We ran r²SCAN on In4SbP3 (P-43m) and found that its bulk modulus is 61 GPa.